{"compound": "Pb2HfSnO6", "space_group": "Amm2", "method": "PBE", "volume [A^3/atom]": 14.4}
{"compound": "anatase hafnium dioxide", "method": "PW91", "theoretical minimum direct band gap [eV]": 4.600, "lab value": "HfO2 (phase not stated): smallest direct gap = 5.9 eV"}
{"compound": "Hf1 Se2 Te2 Ti1", "space_group": "P2/m, monoclinic", "system": "nanosheet, 1-layer", "method": "PBE+D3(BJ)", "mean NN distance [Å]": 2.663, "vertical height h between the lowest and highest atoms [Å]": 3.747, "lattice parameter a [Å]": 3.668, "b-axis lattice constant [Å]": 6.416}
{"compound": "Ge2 Si3 Sn1", "space_group": "P3m1, trigonal", "method": "PET-OMat-S (machine-learned potential)", "shear modulus (VRH average) [GPa]": 42.62, "VRH-averaged elastic modulus E [GPa]": 104.4, "single-crystal elastic constant C11 [GPa]": 124.2, "single-crystal elastic constant C12 [GPa]": 34.47, "single-crystal elastic constant C13 [GPa]": 28.39, "single-crystal elastic constant C33 [GPa]": 138.6}
{"compound": "In2GaSc3N6", "space_group": "P31m", "method": "HSE06", "theoretical band-gap energy [eV]": 2.62}
{"compound": "Al1 Ga3 In2 Sb6", "space_group": "Cm, monoclinic", "method": "r²SCAN", "average distance d_avg from Sb to the 4 nearest atoms [Å]": 2.722}
{"compound": "BeNi", "space_group": "Pm-3m", "system": "(110) surface, 9.1 Å film", "method": "vdW-DF-cx", "mean density of states in a window of roughly ±0.2 eV centred on E_F [states/eV per atom]": 0.429}
{"compound": "Mg1 Pb1 S1 Se1 (11-20)", "space_group": "R3m, rhombohedral", "system": "4.0 Å thick film", "method": "PBE", "mean NN distance [Å]": 2.543, "film thickness (nucleus to nucleus) [Å]": 2.148, "minimum nearest-neighbour distance [Å]": 2.443}
{"compound": "InBNSb", "space_group": "P3m1", "system": "(11-20) surface, 5.4 Å film", "method": "r²SCAN", "workfunction [eV]": 4.63}
{"compound": "Zr2Ni", "space_group": "I4/mcm", "method": "PBE", "mean density of states in a window of roughly ±0.2 eV centred on E_F [states/eV per atom]": 1.020}
{"compound": "lithium aluminum disulfide (LiAlS2)", "space_group": "P3m1, trigonal", "method": "SCAN", "theoretical largest gap near E_F [eV]": 2.106, "theoretical occupied-unoccupied gap [eV]": 2.106}
{"compound": "Mo1 N2 W1 (100)", "space_group": "Pnnm, orthorhombic", "system": "9.8 Å thick film", "method": "PBE+rVV10L", "workfunction [eV]": 4.56}